DFT results

We ran one-shot HSE06 on r2SCAN+rVV10 orbitals and geometries on a vacuum-separated HfO2 (100) slab containing 6 cation planes and constructed from the antipolar orthorhombic structure (space group Pbca) (indices for (a, b, c) = (10.0, 5.2, 5.0) Å, 1 HCl(ads) per 26 Å² on each side) (remark: not checked against measurements) and found that its E_surf (mean of both faces, relative to the crystal and free HCl at 0 K) is 0.79 J m⁻², its energy measured from the monoclinic (P21/c) bulk and a reservoir of free HCl at 0 K is 272.9 meV per cation, its energy of the uncleaved crystal above the bulk monoclinic phase (space group P21/c) is 56.9 meV per cation and its adsorption energy per HCl relative to the bare film (negative if favorable) is -1.917 eV. When a free-standing (110) film of 8 cation layers cut from tetragonal (P42/nmc) Hf0.5Zr0.5O2 (indexed on a 3.6 × 3.6 × 5.2 Å cell, Hf and Zr in alternate planes, with 2 H2O taken up on each face per 26 Å² cell) is calculated with one-shot HSE06 on r2SCAN+rVV10 orbitals and geometries (remark: the same calculation in r2SCAN+rVV10 missed its lab check; it may have no barrier to the lower form; only metastable), the E_surf (mean of both faces, relative to the crystal and free H2O at 0 K) is -0.13 J m⁻² and the adsorption energy per H2O relative to the bare film (negative if favorable) is -1.434 eV. We ran r2SCAN on r2SCAN+rVV10 geometries on an unsupported 8-cation-layer slab model of the (01-12) surface of α-Al2O3 (corundum, R-3c) (pristine surface, indexed using lattice parameters 4.8, 4.8 and 13.0 Å) (remark: not checked against measurements) and found that its E_surf (mean of both faces) is 1.95 J m⁻², its energy relative to the bulk α (corundum, R-3c) phase is 370.5 meV per cation and its unsigned vacuum potential jump ΔV_vac between opposite faces is 0.00 eV. We ran r2SCAN on r2SCAN+rVV10 geometries on a free-standing (001) film of 6 cation layers cut from anatase (I41/amd) TiO2 (2×2 cell, with 2 × (O added as a peroxide) on each face per 57 Å² cell) (remark: not checked against measurements) and found that its E_surf (mean of both faces, relative to the crystal and free O2 at 0 K) is 1.23 J m⁻², its ΔE per O added as peroxide (from bare film + O2, ΔE < 0 favourable) is 0.087 eV and its unsigned vacuum potential jump ΔV_vac between opposite faces is 0.01 eV. We ran PBEsol on r2SCAN+rVV10 geometries on a free-standing (111) film of 4 cation layers cut from polar orthorhombic (Pca21) ZrO2 (polar axis c, with 1 × (OH⁻ added on the positive face and H⁺ added on the negative face) per 46 Å² cell) (remark: not checked against measurements) and found that its E_surf (mean of both faces, relative to the crystal and free H2O at 0 K) is 0.93 J m⁻², its energy measured from the monoclinic (P21/c) bulk and a reservoir of free H2O at 0 K is 384.7 meV per cation, its energy of the uncleaved crystal above the bulk monoclinic phase (space group P21/c) is 52.3 meV per cation and its adsorption energy ΔE_ads of H2O on the bare slab, normalized per pair of surface charges added (negative if stabilizing) is -1.888 eV.